Calculated properties

| formula | case | theory | remark | bulk-referenced IP on the positive side of the polarization [eV] | ionisation potential from the bulk valence band maximum at the negatively polarised face [eV] |
|---|---|---|---|---|---|
| substrate-free Hf<sub>0.5</sub>Zr<sub>0.5</sub>O<sub>2</sub> film with a thickness of 8 cation layers, cut parallel to the (101) plane of the polar Pca21 crystal | polar along c, Hf and Zr ordered in alternate layers, after adsorption of 1 NH<sub>3</sub> on each face of the 37 Å² cell | r2SCAN+rVV10 | the same calculation in HSE06 missed its lab check; it may have no barrier to the lower form; sensitive to the arrangement of H; only metastable; the k-mesh can miss a band edge | 5.54 | 7.43 |